Al2LaYO6 in P-3m1 / PBE / effective mass of electrons 0.40 m₀
ordered In0.5Ga0.5N in F-43m / PBE / calculated density 6.339 g cm⁻³ / average nearest-neighbor distance 2.033 angstrom / cell length a 9.622 angstrom